Calculated properties

At the DFT-r2SCAN level, CaMnHf2N4 in Cmcm shows a density of states at the Fermi level of 0.047 per eV per atom. According to DFT-r2SCAN, GaNi4Sr2Ge3 in P-4m2, no. 115 has a density of states at the Fermi level of 0.62 per eV per atom. According to DFT-r2SCAN, GaIn4Ag8 in Pmm2, no. 25 has a density of states at the Fermi level of 0.32 per eV per atom. At the DFT-r2SCAN level, Hg5Na in Cmmm, no. 65 shows a density of states at the Fermi level of 0.34 per eV per atom. At the DFT-r2SCAN level, Cu3Mn2Sc4C3 in C2/c, no. 15 shows a density of states at the Fermi level of 0.39 per eV per atom. At the DFT-r2SCAN level, Ga4Ti3Zr2 in P21/c, no. 14 shows a density of states at the Fermi level of 0.58 per eV per atom. At the DFT-r2SCAN level, Nb6CP2 in P21/c, no. 14 shows a density of states at the Fermi level of 0.52 per eV per atom. At the DFT-r2SCAN level, Ti3SnN2 in P63/mmc shows a density of states at the Fermi level of 0.60 per eV per atom.